First-principles data

bare Pnma-NiSi(010) (shortest cell edge along b), I atom (bonded to 2 Ni of the surface) of reacted HfI4 (split into HfI2 (on Ni and Si), I (on Ni) and I (on Si)), adsorbate coverage of 0.89 per nm² by PBEsol ΔSCF on r2SCAN+rVV10 geometries (remark: its lab check passed, but had no case like this; the thin slab distorts; the surface is metastable, as it has a lower form; other products may be lower) -> core-level I 3d5/2 binding energy (from the Fermi level, calibrated to one measured line) 619.01 eV
Si(100)-(2×1), with one NH2 and one H on each dimer, and every NH2 on the same side of the row, I atom (bonded to Si) of intact adsorbed SiH2I2, coverage 0.85 per nm² by PBEsol ΔSCF on r2SCAN+rVV10 geometries (remark: its lab check passed, but had no case like this; at best metastable, as a reacted form is lower) -> core-level I 3d5/2 binding energy (from the vacuum level of the adsorbate-free surface, calibrated to one measured line) 624.19 eV